Calculated properties

ZnHgTeSe (Cm, #8) was studied in r²SCAN, where its mean distance from the Zn site to its 4 nearest neighbours equals 2.556 Å.

Hg4SSe2Te (R3m, #160) was studied in GGA-PBEsol, where its elastic constant C44 equals 11.99 GPa, its Poisson's ratio (Hill average) equals 0.372, its longitudinal speed of sound in a polycrystal equals 2.931 km/s, its transverse speed of sound in a polycrystal equals 1.324 km/s and its elastic Debye temperature equals 144.2 K.

InGa4As2Sb3 (R3m, #160) (+0.75% strain applied along the [0001] axis) was studied in PET-OMat-S (machine-learned potential), where its energy relative to the unstrained cell equals 0.444 meV/atom and its uniaxial stress, positive in tension equals 0.663 GPa.

Within GGA-PBEsol, CaTiPt2Al (I-4m2, #119) is found to have a volume of 19 Å³ per atom.

Within DD-r²SCANH, CdMg3O4 (Cmmm) is found to have a calculated smallest direct gap of 5.516 eV.

PbZn2SeTe2 (Cm) (on the lattice of PbCd2SeTe2) was studied in r²SCAN, where its lowest optical phonon at the zone centre (negative if imaginary) equals 39.44 cm⁻¹, its mean electronic relative permittivity equals 7.818 and its long-wavelength refractive index (mean over directions) equals 2.796.

Within GGA-PBEsol, RuCuTi2 (Fm-3m, #225) is found to have an elastic constant C44 of 82.05 GPa, a Poisson's ratio (Hill average) of 0.394, a longitudinal speed of sound in a polycrystal of 5.642 km/s, a transverse speed of sound in a polycrystal of 2.364 km/s and an elastic Debye temperature of 329.9 K.

Within GW (G0W0 from r²SCAN), Mg5Se3Te2 (Imm2, #44) is found to have a calculated smallest direct gap of 3.529 eV.

Within SOGGA, delafossite silver indium oxide (+1% strain applied along the [11-20] axis) is found to have a lowest optical phonon at the zone centre (negative if imaginary) of 83.53 cm⁻¹.

omega-phase titanium (-2.4% strain applied along the [1-100] axis) was studied in SG4, where its mean Fermi velocity equals 2.317 10⁵ m/s, its energy relative to the unstrained cell equals 5.608 meV/atom and its uniaxial stress, positive in tension equals -3.991 GPa.

Within optB86b-vdW, MgZnS2 (Cm) (remark: doubtful: it includes the strain energy of another functional's geometry) is found to have a formation energy of -1.2 eV per atom.

Within r²SCAN+SOC, Ba2CdBi2 (Cmc21, #36) is found to have a formation energy of -0.9 eV per atom.